Simulation summary

Sr₀.₅Y₀.₅PtSn (No. 62), random-alloy phase by r2SCAN => formation energy -1.03 eV/atom
Zn₀.₆₂₅Cd₀.₃₇₅Te (No. 186), random-alloy phase by r2SCAN+rVV10 => formation energy -0.51 eV/atom
ZnGe₀.₅Si₀.₅P₂ (No. 122), random-alloy phase by r2SCAN => formation energy -0.35 eV/atom
CuHg₂GaTe₄ (No. 82) by r2SCAN+rVV10 => formation energy -0.24 eV/atom
Zn₀.₅Cd₀.₅Te (No. 186), random-alloy phase by r2SCAN+rVV10 => formation energy -0.51 eV/atom
ordered Mg₀.₂₅Hg₀.₅Cd₀.₂₅S (No. 121) by r2SCAN+rVV10 => formation energy -0.70 eV/atom
ZnGe0.25Si0.75P2 (I-42d), random alloy by r2SCAN => formation energy -0.38 eV/atom
anti-Ruddlesden–Popper Ba4As2O (I4/mmm) by r2SCAN+rVV10 => formation energy -1.80 eV/atom
C14H6Ag2N2NiO10 (P-1) by r2SCAN+rVV10 => formation energy -0.41 eV/atom
Ga₀.₈₆₇Ru₀.₁₃₃As (No. 216), random-alloy phase by r2SCAN => formation energy -0.33 eV/atom
InLaO₃ (No. 206), random-alloy phase by r2SCAN (remark: The cell didn't keep the structure that is given, since its atoms moved up to 0.9 Å from their sites, so its values are those of a distorted form) => formation energy -2.68 eV/atom
LiNb₃O₈ (No. 14) by r2SCAN => formation energy -2.86 eV/atom
Gd₀.₃₇₅Y₀.₆₂₅NbO₄ (No. 15), random-alloy phase by r2SCAN => formation energy -3.44 eV/atom
Mg₀.₇₅₆Zn₀.₂₄₄Se (No. 216), random-alloy phase by r2SCAN+rVV10 => formation energy -1.29 eV/atom
Nb₀.₇₂₂V₀.₂₇₈Si₂ (No. 180), random-alloy phase by r2SCAN => formation energy -0.49 eV/atom
Ruddlesden-Popper Ba₂ZrO₄ (No. 139) by r2SCAN => formation energy -3.38 eV/atom
ZnO₀.₉₆₄Se₀.₀₃₆ (No. 186), random-alloy phase by r2SCAN => formation energy -1.59 eV/atom
Ga₁.₂₅Sb₀.₇₅O₃ (No. 12), random-alloy phase by r2SCAN (remark: The cell didn't keep the structure that is given, since its atoms moved up to 1.7 Å from their sites, so its values are those of a distorted form) => formation energy -1.67 eV/atom
BiMg₂MnO₆ (No. 146) by r2SCAN => formation energy -2.06 eV/atom
Nb₂GaC MAX phase by r2SCAN => formation energy -0.60 eV/atom
SmAgAs₂ (No. 129) by r2SCAN => formation energy -0.89 eV/atom
Ca₃BN₃ (No. 123) by r2SCAN => formation energy -1.27 eV/atom
TaSe₃ (No. 11) by r2SCAN+rVV10 => formation energy -0.76 eV/atom
BiSbAs2 (R3m) by r2SCAN+rVV10 => formation energy 0.01 eV/atom